Simulation summary

| Compound | Space group | System | Method | Remark | Result |
|---|---|---|---|---|---|
| polar orthorhombic ZrO2 (space group 29) with a cation-site Ge fraction of 6.25% | - | (001) epitaxial film, biaxial strain of -1%, alloy modelled by one Zr30Ge2O64 SQS, spatially uniform switching where the spacer layers turn polar and the polar layers turn into spacers | r2SCAN+rVV10 | - | volume per cation site at the transition state 33.37 Å3; computed energy band gap (at the transition state) 4.50 eV |
| InAs (F-43m) with Cd on 3.7% of the In sites (6.6×10²⁰ cm⁻³) | - | periodic array of neutral dopants, at the undoped r2SCAN+rVV10 lattice, no spin-orbit coupling | TASK on r2SCAN geometries | the same calculation in HSE06 missed its lab check | computed ΔE_g on doping (host-like band edges) -0.014 eV |
| bare Mo(110) versus β-Si3N4(0001) with 6.0 OH and 6.0 NH per nm² | - | initial uptake of MoCl5 after the inhibitor ethanol (100 Pa; a layer with a one-molecule gap in each cell wherever it stays), precursor at 10 Pa | transition-state theory on r2SCAN+rVV10 (no better than guessing on published processes) | this method missed its lab check on sticking probabilities; first steps on ideal surfaces, not a film's selectivity; the limits are for a further step that takes 1 s or no time; the slab has a lower form; this approach missed its lab check on selectivity; uptake on Mo(110) is rough; uptake on hydroxylated Si3N4 may be too high | lower limit of log10(uptake rate on Mo(110) / uptake rate on hydroxylated Si3N4) at 250 °C 0.0; upper limit of log10 of the uptake rate on Mo(110) over that on hydroxylated Si3N4 at 250 °C 4.8 |
| gas-phase dissociation GaBr3(NHMe2)⁺ → GaBr2(NHMe2)⁺ + Br | - | - | ωB97M-V//ωB97X-D3(BJ) | not checked against measurements | energy change on dissociation at 0 K 0.80 eV |
| amorphous form of In2O3 | - | O atom (bonded to 4 In at 2.12 to 2.48 Å), pristine, quenched model 1 | r2SCAN meta-GGA | such values missed their lab check; a learned potential made the glass | ¹⁷O C_Q 2.71 MHz; asymmetry η_Q of the quadrupole coupling tensor 0.67 |
| AlN(10-10) with one NH2 on each surface Al atom and one H on each surface N atom | - | Al atom (in C2H7AlN; bonded to N and C, and to 2 N of the surface) of the adsorbed product of the step N-AlEt2* + NH3 → N-AlEt(NH2)* + C2H6 (earlier: AlEt3 monomer binds at N-H and loses Et as C2H6), surface coverage 1.08 nm⁻² | r2SCAN+rVV10 | the product may have lower forms | internuclear distance of the aluminum-nitrogen bond 1.84 angstrom; internuclear distance of the aluminum-carbon bond 2.00 angstrom; minimum adsorbate–substrate bond length d(Al–N) 1.93 angstrom; longest Al–N(surf) bond length 1.94 angstrom; height above the topmost non-hydrogen atom of the adsorbate-free surface 0.2 angstrom |
| a-InGaZnO4 at a low density of 4.75 g/cm³ | - | O atom (neighbours Ga at 1.83 Å (which has 4 O), Ga at 1.84 Å (4 O), Zn at 1.99 Å (4 O)), pristine, quenched model 1 | HSE06 ΔSCF on r2SCAN geometries | not checked against measurements; a learned potential made the glass | O 1s binding energy relative to the average for oxygen in the defect-free film 0.55 eV |
| tantalum carbide (TaC) | Fm-3m | Mn_Ta center, Δμ_i ≤ 0 and vacancy E_f ≥ 0 as the only bounds on the rich limits, no limits from other compounds | RPBE on r2SCAN geometries | not checked against measurements | solution energy of Mn under Ta-rich conditions, relative to bulk Mn 1.24 eV; solution energy of Mn under C-rich conditions, relative to bulk Mn 0.83 eV |
| the reaction 22/5 Al3Sc(s) + ScCp2Cl(g) → 33/10 Al4C3(s) + 0.03333 Sc2C3(s) + 1/3 ScCl3(s) + 5 ScH2(s) | - | - | RPBE//rev-vdW-DF2 | this method missed its lab check, putting depositions too far uphill | ΔE_rxn (electronic) -1.02 eV; Gibbs free energy of reaction at 200 °C and 1 bar partial pressure of each gas -0.35 eV; Gibbs free energy of reaction at 300 °C and 1 bar partial pressure of each gas 0.03 eV; Gibbs free energy of reaction at 400 °C and 1 bar partial pressure of each gas 0.40 eV |
| scission of the Si-N bond of Si(NH2)2(OH)-NHSiH3 (a Si3N4 model cluster) by H2PO4⁻ in aqueous solution | - | associative attack at 1 molar etchant, with 3 more water molecules included explicitly | PBE0-D3(BJ)/SMD//B3LYP-D4 | this method missed its lab check | ΔG_RC relative to isolated reactants (T = 25 °C) -1.7 kJ/mol; first transition-state free energy with respect to infinitely separated reactants (silicon–oxygen bond formation and hydrogen transfer, 25 °C) 34.1 kJ/mol; ΔG(INT1, adduct) at 25 °C relative to separated reactants -30.7 kJ/mol; G(TS2) − G(separated reactants) for H transfer at 25 °C -11.1 kJ/mol; Gibbs free energy change from the separated reactants to the second intermediate, an adduct, at 25 °C -18.3 kJ/mol; ΔG_PC relative to isolated reactants (T = 25 °C) -30.3 kJ/mol |
| neutral N atom interacting with a neutral Cd atom in vacuum | - | zero of energy at infinitely separated atoms, lowest electronic state obtained | scalar-relativistic PBE0 | not checked against measurements | pair interaction energy at an interatomic distance of 1.6 Å 3.038 eV; pair interaction energy at an interatomic distance of 1.8 Å 1.023 eV; pair interaction energy at an interatomic distance of 2 Å 0.090 eV; pair interaction energy at an interatomic distance of 2.2 Å -0.166 eV |
| Ir(111), with a quarter layer of O in fcc hollows (2×2) | - | Co atom (bonded to 7 C, and to 2 Ir of the surface) of intact adsorbed CoCp(CO)2, coverage 0.98 per nm² | r2SCAN ΔSCF on r2SCAN+rVV10 geometries | its lab check passed, but had no case like this; partly dissociated, with a bond stretched by over 18%; its calibration, in a metal, may not carry over; at best metastable, as a reacted form is lower; a bond of the surface opens; less sure for a transition metal in a compound | Co 2p3/2 XPS peak position on a Fermi-referenced binding-energy scale calibrated with one measured line 778.73 eV |
| amorphous HfO2 with 6.7 OH groups/nm² | - | C atom (bonded to H, O and C) of intact adsorbed benzaldehyde, surface coverage 0.84 nm⁻² | PBEsol ΔSCF on r2SCAN+rVV10 geometries | not checked against measurements; one small patch, and a learned potential made the glass; less sure, as electrons probably drifted into a level that the hole pulls down | core-level C 1s binding-energy shift (relative to C bonded to H, O and C in gaseous benzaldehyde) -1.16 eV |
| H interstitial in amorphous In-Ga-Zn-O (In:Ga:Zn = 5:1:3) | - | independent structural model 1 with 168 atoms | r2SCAN + transition-state theory | a learned potential made the glass; the activation energy is too high, to judge by measurements | log D (base 10, D in cm²/s) for the +1 charge state at 100 °C -16.2; log D (base 10, D in cm²/s) for the +1 charge state at 200 °C -13.1; log D (base 10, D in cm²/s) for the +1 charge state at 300 °C -11.0; log D (base 10, D in cm²/s) for the +1 charge state at 400 °C -9.6 |
| otherwise hydrogen-saturated 2×1 silicon (001) surface | - | band of the Si-Ge stretch of GeH3 bonded to Si (mixed with the motion of the slab's own bonds; 2 modes per cell) at the reacting site after the step Ge2H6(g) → GeH3* + GeH3* (at the two atoms of one dimer (bare Si and bare Si)), simulation cell of 2.4 nm² | DFT (PBEsol) | not checked against measurements; the product may have lower forms; less sure, as it couples to atoms that were held; rough, from few k-points | absolute IR intensity A per cell (E ∥ surface, both directions summed) 4.7 km/mol |
| bare tungsten(110) | - | Mo(C6H6)2 adsorbed, supercell area of 1.13 nm² | rev-vdW-DF2//r2SCAN+rVV10 | this method missed its lab check on desorption; a structure isn't fully relaxed; crowded by its periodic images; the adsorbed molecule has a nearly broken bond | molecular ΔE_ads (negative for binding) -4.55 eV |
| amorphous indium gallium zinc oxide with an atomic ratio of In:Ga:Zn = 3:1:2 | - | Ga atom (neighbours O at 1.82, 1.87 and 1.88 Å; H at 1.56 Å; nearest metal Zn at 2.91 Å; 1.56 Å from the defect) at interstitial H (charge -1; as H on metal; nearest metals Ga at 1.6 Å, Zn at 2.1 Å, In at 3.1 Å, Zn at 3.2 Å and In at 3.3 Å) | r2SCAN ΔSCF | not checked against measurements; a learned potential made the glass; usually not the lowest form at this charge; includes a lasting rearrangement of the glass; without the cell's charged background, about 0.2 eV higher per unit of positive charge | Ga 2p binding energy relative to the average for gallium in the defect-free film -0.19 eV |
| gas-phase ion-pair formation e⁻ + Pt(MeCp) → Pt⁻ + MeCp⁺ + e⁻ | - | - | ωB97M-V//ωB97X-D3(BJ) | not checked against measurements; a ground state's spin is unsure | thermochemical threshold E_th(0 K) 8.60 eV |
| gaseous GeCl2(thf) | - | name: dichloro(tetrahydrofuran)germanium | r2SCAN-D4//ωB97X-D3(BJ) | not checked against measurements | vertical ionization potential 8.97 eV; first adiabatic ionization energy 8.26 eV; adiabatic electron affinity (anion is a weakly bound complex of fragments) 1.04 eV; VDE of the anion (dissociated into weakly bound fragments) 1.97 eV |
| barium monosilicide (BaSi) | Cmcm | structure optimized with r2SCAN, axes chosen so that b > a > c | r2SCAN+SOC + Boltzmann transport with a constant mean free path | not checked against measurements | orbital MR (B ⊥ I, Bλ = 100 T nm, three-axis average) 2.3 %; orbital MR (B ⊥ I, Bλ = 1000 T nm, three-axis average) 110 %; orbital LMR at B × MFP = 100 T nm (mean of three axes) 0.28 %; orbital LMR at B × MFP = 1000 T nm (mean of three axes) 4.0 % |
| calcium-doped tetragonal HfO2 (space group P42/nmc) with Ca on 3.12% of its cation sites and compensating vacancies on 1.56% of its O sites | - | epitaxially strained to the (001) plane of the polar phase at -3% biaxial strain, in its own lowest-energy orientation, single Hf31CaO63 SQS | DFT (PBEsol) | the same calculation in r2SCAN+rVV10 missed its lab check | ΔE vs. polar Pca21 film 26.5 meV per formula unit |
| Ge(100)-2×1 covered by OH and H (one each per dimer), same-side OH arrangement along the dimer row | - | reaction O-H* + Ti(OiPr)4 → O-Ti(OiPr)3* + iPrOH (first ligand exchange), surface supercell of 1.28 nm² | rev-vdW-DF2//r2SCAN+rVV10 | r2SCAN+rVV10 missed its lab check on barriers; crowded by its periodic images | activation energy from the adsorbed state 0.32 eV; E_TS relative to separated reactants -0.81 eV; backward barrier from the adsorbed products 0.35 eV |
| shorted capacitor of wurtzite Al0.67Sc0.33N (0001) on Ti-ended TiN(111) and under Al(111) | - | 8 cation planes thick, ordered alloy with zigzag chains of the rarer cation, rock-salt TiN and fcc Al strained to fit the film, abrupt single-domain model, at the top electrode | TASK on r2SCAN+rVV10 geometries | the same calculation in r2SCAN+rVV10 missed its lab check; the bottom electrode is strained by up to 5.6%; an electrode reconstructed; includes any change in the interface's bonding | n-type SBH difference between polarization states (away from minus toward the electrode) -0.03 eV |
| methylated amorphous SiO2 (a model of SiOCH), with 2.8 Si-CH3 and 1.4 OH per nm² | - | reaction [CO2]H* + RuO4 → [CO2]ORuO2(OH)* at a full inhibitor layer of HCOOH (bound by HCOOH + OH* → CHO2* + H2O; 1.4 per nm²), less one molecule per cell,, 1.45 nm² cell, gas at 10 Pa | transition-state theory on optB88-vdW//r2SCAN+rVV10 | not checked against measurements; one patch of a glass that a learned potential made; the slab may have a lower form; with estimated vibrations | Arrhenius activation energy of the reaction from the adsorbed state at 250 °C 0.78 eV; common logarithm of the forward reaction rate coefficient (per second, from the adsorbed state) at 250 °C 4.4; log10 of the back-reaction rate constant in s⁻¹ at 250 °C -3.9; log10 of the probability of reaction per gas-surface collision at 250 °C -5.8 |